Simulation summary

At the HSE06 hybrid DFT level, TlReO4 in Cmc21 shows a calculated band-gap energy of 4.46 eV.